Relaxed structures from a DFT study of these cases:
- interstitial O in ScSi (Cmcm)
- interstitial O next to a vacancy of Sc in ScSi (Cmcm)
- off-center O on Si's site in ScSi (Cmcm)

They can include metastable forms and reference structures, such as a clean host or a free molecule. Learned potentials proposed many of the starting structures, and made any amorphous part.

A periodic cell (OSc96Si95), relaxed in r2SCAN:
192
Lattice="15.961 0 0 -7.9805 9.8928 -10.9964 -7.9805 9.8928 10.9964" pbc="T T T"
Si -1.996 10.691 -10.091
Si 2.018 10.688 -10.089
Si 5.982 10.673 -10.082
Si -6.003 9.099 -8.264
Si -2.001 9.096 -8.26
Sc -4.007 11.263 -8.27
Sc 0.007 11.264 -8.26
Si 2.002 9.095 -8.249
Si 5.989 9.08 -8.217
Sc -7.991 11.267 -8.247
Sc 3.998 11.266 -8.248
Sc -3.993 8.519 -6.425
Sc -0.001 8.525 -6.422
Sc 3.99 8.518 -6.404
Sc 7.983 8.511 -6.403
Si -5.99 10.686 -6.422
Si -2 10.691 -6.429
Si 1.997 10.692 -6.418
Si 5.987 10.685 -6.406
Sc -9.974 13.463 -6.413
Sc -5.986 13.459 -6.416
Sc -1.995 13.458 -6.426
Sc 1.996 13.463 -6.416
Si 3.994 4.149 -4.582
Si 7.994 4.14 -4.577
Si 11.998 4.143 -4.581
Si 0.021 4.204 -4.592
Sc -1.991 6.346 -4.594
Sc 2.006 6.337 -4.589
Sc 5.994 6.318 -4.575
Sc 9.986 6.317 -4.58
Si -5.982 9.093 -4.584
Si -1.997 9.105 -4.59
Si 1.994 9.104 -4.583
Si 5.988 9.101 -4.575
Sc -7.978 11.268 -4.577
Sc -3.992 11.265 -4.588
Sc -0.003 11.268 -4.588
Sc 3.991 11.272 -4.579
Si -7.979 14.043 -4.581
Si -3.99 14.03 -4.586
Si -0.002 14.033 -4.588
Si 3.987 14.046 -4.58
Sc -1.94 3.631 -2.749
Sc 2.021 3.601 -2.749
Sc 5.99 3.568 -2.749
Sc 10.002 3.561 -2.749
Si 3.999 5.749 -2.749
Si 7.991 5.738 -2.749
Si -3.984 5.758 -2.749
Si 0.016 5.782 -2.749
Sc -3.985 8.52 -2.749
Sc -0.004 8.536 -2.749
Sc 3.989 8.522 -2.749
Sc 7.985 8.516 -2.749
Si -5.982 10.686 -2.749
Si -1.998 10.694 -2.749
Si 1.993 10.696 -2.749
Si 5.987 10.69 -2.749
Sc -9.976 13.467 -2.749
Sc -5.985 13.457 -2.749
Sc -1.996 13.455 -2.749
Sc 1.992 13.463 -2.749
Si -11.977 15.645 -2.749
Si -7.978 15.638 -2.749
Si -3.987 15.617 -2.749
Si -0.009 15.619 -2.749
Sc -0.191 1.407 -1.093
Sc 3.981 1.376 -0.92
Sc 8 1.367 -0.926
Sc 12.034 1.353 -0.922
Si 3.994 4.149 -0.916
Si 7.994 4.14 -0.922
Si 11.998 4.143 -0.917
Si 0.021 4.204 -0.906
Sc -1.991 6.346 -0.904
Sc 2.006 6.337 -0.909
Sc 5.994 6.318 -0.923
Sc 9.986 6.317 -0.918
Si -5.982 9.093 -0.914
Si -1.997 9.105 -0.908
Si 1.994 9.104 -0.915
Si 5.988 9.101 -0.923
Sc -7.978 11.268 -0.921
Sc -3.992 11.265 -0.91
Sc -0.003 11.268 -0.91
Sc 3.991 11.272 -0.919
Si -7.979 14.043 -0.917
Si -3.99 14.03 -0.912
Si -0.002 14.033 -0.91
Si 3.987 14.046 -0.918
Sc -9.977 16.215 -0.916
Sc -5.979 16.209 -0.914
Sc -1.999 16.196 -0.9
Sc 1.983 16.216 -0.917
Si 1.945 0.802 0.883
Sc -1.988 3.576 0.943
Sc 1.993 3.572 0.909
Sc 5.992 3.569 0.908
Sc 9.993 3.563 0.907
Si -3.983 5.742 0.92
Si 3.994 5.741 0.914
Si 7.99 5.735 0.909
Si 0 5.76 0.931
Sc -3.993 8.519 0.927
Sc -0.001 8.525 0.924
Sc 3.99 8.518 0.906
Sc 7.983 8.511 0.905
Si -5.99 10.686 0.924
Si -2 10.691 0.931
Si 1.997 10.692 0.92
Si 5.987 10.685 0.908
Sc -9.974 13.463 0.915
Sc -5.986 13.459 0.918
Sc -1.995 13.458 0.928
Sc 1.996 13.463 0.918
Si -11.976 15.64 0.912
Si -7.978 15.638 0.912
Si -3.991 15.623 0.925
Si 0.001 15.629 0.925
Sc -11.988 18.416 0.901
Sc -7.976 18.411 0.91
Sc -3.972 18.393 0.929
Sc -0.039 18.406 0.902
Si 3.989 4.141 2.74
Si 7.988 4.143 2.741
Sc 1.998 6.319 2.748
Sc 5.989 6.312 2.731
Sc 9.976 6.321 2.747
Si 5.989 9.08 2.719
Sc -7.991 11.267 2.749
Sc 3.998 11.266 2.749
Si -7.977 14.041 2.747
Si 3.992 14.044 2.744
Sc -9.978 16.216 2.738
Si 0.004 4.149 2.751
Si 11.972 4.151 2.754
Sc -1.997 6.323 2.761
Si -6.003 9.099 2.765
Si -2.001 9.096 2.762
Si 2.002 9.095 2.751
Sc -4.007 11.263 2.772
Sc 0.007 11.264 2.762
Si -3.992 14.034 2.758
Si 0.007 14.036 2.757
Sc -5.982 16.212 2.751
Sc -1.991 16.205 2.767
Sc 1.995 16.214 2.751
Si -3.996 5.747 4.586
Si 0.002 5.746 4.586
Si 3.99 5.73 4.573
Si 7.981 5.736 4.573
Sc -4.007 8.523 4.597
Sc 0.004 8.518 4.588
Sc 4.009 8.501 4.569
Sc 7.941 8.513 4.596
Si -6.036 10.694 4.615
Si -1.996 10.691 4.593
Si 2.018 10.688 4.591
Si 5.982 10.673 4.583
Sc -9.969 13.469 4.555
Sc -5.988 13.465 4.589
Sc -1.989 13.462 4.59
Sc 2.013 13.456 4.591
Si -11.964 15.635 4.578
Si -3.987 15.634 4.584
Si 0.009 15.628 4.589
Si -7.98 15.653 4.567
Sc -1.996 6.322 6.414
Sc 2.002 6.316 6.412
Sc 5.982 6.304 6.398
Sc 9.963 6.323 6.415
Si -6.023 9.094 6.423
Si -1.999 9.093 6.421
Si 2.009 9.087 6.412
Si 5.945 9.079 6.417
Sc 4.053 11.246 6.42
Sc -3.999 11.268 6.418
Sc 0.019 11.26 6.424
Sc -8.171 11.3 6.591
Sc -4.014 8.527 8.247
Sc 0.01 8.519 8.247
Sc 4.003 8.479 8.247
Sc 7.933 8.472 8.247
Si -6.024 10.692 8.247
Si -1.991 10.691 8.247
Si 2.069 10.682 8.247
O -9.359 11.649 8.247
Si -6.023 9.094 10.072
Si -1.999 9.093 10.074
Si 2.009 9.087 10.083
Si 5.945 9.079 10.078

A periodic cell (OSc96Si95), relaxed in r2SCAN:
192
Lattice="15.961 0 0 -7.9805 9.8928 -10.9964 -7.9805 9.8928 10.9964" pbc="T T T"
Si 5.985 10.646 -10.073
Si -1.995 10.693 -10.098
Si -6.001 9.104 -8.267
Si -1.995 9.098 -8.268
Si 2.011 9.104 -8.267
Sc -4.011 11.264 -8.279
Sc 0.021 11.264 -8.279
Si 5.985 9.075 -8.216
Sc -7.993 11.269 -8.248
Sc 4.002 11.269 -8.248
Sc -3.993 8.523 -6.43
Sc 0.002 8.523 -6.43
Sc 3.987 8.513 -6.404
Sc 7.984 8.513 -6.404
Si -5.991 10.69 -6.424
Si -1.995 10.693 -6.44
Si 2.001 10.69 -6.424
Si 5.985 10.686 -6.406
Sc -9.976 13.465 -6.414
Sc -5.987 13.461 -6.417
Sc -1.995 13.456 -6.43
Sc 1.997 13.461 -6.417
Si 3.981 4.141 -4.577
Si 7.989 4.141 -4.577
Si -0.003 4.167 -4.579
Si 11.974 4.167 -4.579
Sc 1.995 6.325 -4.585
Sc 5.985 6.316 -4.576
Sc 9.976 6.325 -4.585
Sc -1.995 6.352 -4.594
Si -5.984 9.098 -4.586
Si -1.995 9.109 -4.595
Si 1.993 9.098 -4.586
Si 5.985 9.1 -4.578
Sc -7.98 11.269 -4.578
Sc -3.99 11.264 -4.592
Sc -0.001 11.264 -4.592
Sc 3.99 11.269 -4.578
Si -7.978 14.045 -4.581
Si -3.99 14.026 -4.589
Si -0.001 14.026 -4.589
Si 3.988 14.045 -4.581
Sc -1.995 3.694 -2.76
Sc -3.987 8.535 -2.75
Sc -0.003 8.535 -2.75
Sc 1.981 3.579 -2.747
Sc 5.985 3.567 -2.749
Sc 9.99 3.579 -2.747
Si 3.987 5.741 -2.749
Si 7.984 5.741 -2.749
Si -3.998 5.791 -2.749
Si 0.008 5.791 -2.749
Sc 3.988 8.517 -2.75
Sc 7.983 8.517 -2.75
Si -5.984 10.69 -2.749
Si -1.995 10.693 -2.75
Si 1.993 10.69 -2.749
Si 5.985 10.688 -2.749
Sc -1.995 13.447 -2.75
Sc -9.976 13.466 -2.749
Sc -5.985 13.456 -2.75
Sc 1.995 13.456 -2.75
Si -11.976 15.641 -2.749
Si -7.975 15.641 -2.749
Si -3.986 15.602 -2.749
Si -0.005 15.602 -2.749
Sc -0.312 1.401 -1.136
Sc 12.283 1.401 -1.136
Sc 3.968 1.37 -0.929
Sc 8.002 1.37 -0.929
Si 3.981 4.141 -0.919
Si 7.989 4.141 -0.919
Si -0.005 4.182 -0.916
Si 11.976 4.182 -0.916
Sc 1.994 6.325 -0.913
Sc 5.985 6.315 -0.925
Sc 9.977 6.325 -0.913
Sc -1.995 6.354 -0.9
Si -5.985 9.097 -0.913
Si -1.995 9.108 -0.905
Si 1.994 9.097 -0.913
Si 5.985 9.097 -0.923
Sc -7.98 11.269 -0.92
Sc -3.991 11.262 -0.908
Sc 0 11.262 -0.908
Sc 3.99 11.269 -0.92
Si -7.978 14.044 -0.917
Si -3.992 14.022 -0.908
Si 0.002 14.022 -0.908
Si 3.988 14.044 -0.917
Sc -9.976 16.215 -0.918
Sc -5.974 16.209 -0.914
Sc -1.995 16.165 -0.899
Sc 1.984 16.209 -0.914
Si -1.995 18.891 -0.901
Si 1.922 0.803 0.869
Si 10.049 0.803 0.869
Sc 1.977 3.569 0.906
Sc 5.985 3.569 0.905
Sc 9.994 3.569 0.906
Si 3.986 5.737 0.911
Si 7.984 5.737 0.911
Si -3.985 5.751 0.927
Si -0.005 5.751 0.927
Sc -3.993 8.523 0.931
Sc 0.003 8.523 0.931
Sc 3.989 8.513 0.908
Sc 7.982 8.513 0.908
Si -5.991 10.688 0.926
Si -1.995 10.692 0.937
Si 2.001 10.688 0.926
Si 5.985 10.685 0.91
Sc -9.976 13.463 0.914
Sc -5.989 13.459 0.922
Sc -1.995 13.453 0.933
Sc 1.999 13.459 0.922
Si -11.974 15.642 0.912
Si -7.977 15.642 0.912
Si -3.992 15.618 0.928
Si 0.002 15.618 0.928
Sc -11.989 18.418 0.896
Sc -7.962 18.418 0.896
Sc -3.964 18.394 0.913
Sc -0.026 18.394 0.913
Sc -1.995 3.584 0.961
Si 3.983 4.141 2.738
Si 7.988 4.141 2.738
Sc 1.998 6.322 2.748
Sc 5.985 6.31 2.732
Sc 9.973 6.322 2.748
Si 5.985 9.077 2.722
Si -7.983 14.046 2.746
Si 3.993 14.046 2.746
Sc -9.976 16.22 2.737
Si 0.001 4.153 2.755
Si 11.97 4.153 2.755
Sc -1.995 6.329 2.766
Si -6.001 9.1 2.765
Si -1.995 9.099 2.768
Si 2.011 9.1 2.765
Sc -7.994 11.267 2.754
Sc -4.007 11.263 2.776
Sc 0.016 11.263 2.776
Sc 4.003 11.267 2.754
Si -3.997 14.032 2.762
Si 0.007 14.032 2.762
Sc -5.985 16.215 2.751
Sc -1.995 16.198 2.773
Sc 1.994 16.215 2.751
Si 3.99 5.732 4.574
Si 7.98 5.732 4.574
Si -3.995 5.752 4.589
Si 0.005 5.752 4.589
Sc -4.005 8.524 4.599
Sc 0.015 8.524 4.599
Sc 4.023 8.507 4.587
Sc 7.947 8.507 4.587
Si -6.037 10.697 4.615
Si -1.995 10.691 4.603
Si 2.047 10.697 4.615
Si 5.985 10.667 4.589
Sc -9.976 13.465 4.568
Sc -6.003 13.46 4.591
Sc -1.995 13.46 4.595
Sc 2.013 13.46 4.591
Si -11.965 15.641 4.575
Si -7.986 15.641 4.575
Si -3.995 15.629 4.588
Si 0.005 15.629 4.588
Sc -1.995 6.321 6.416
Sc 2.006 6.318 6.414
Sc 5.985 6.299 6.4
Sc 9.964 6.318 6.414
Si -6.02 9.095 6.42
Si -1.995 9.091 6.426
Si 2.029 9.095 6.42
Si 5.985 9.084 6.439
Sc -4.016 11.262 6.43
Sc 0.025 11.262 6.43
Sc -8.146 11.273 6.516
Sc 4.156 11.273 6.516
Sc 4.017 8.451 8.245
Sc 7.953 8.451 8.245
Si -1.995 10.691 8.247
Sc -4.017 8.526 8.25
Sc 0.027 8.526 8.25
Si -6.092 10.693 8.252
Si 2.101 10.693 8.252
O 5.985 11.65 8.496
Si -6.026 9.09 10.072
Si -1.995 9.093 10.07
Si 2.036 9.09 10.072
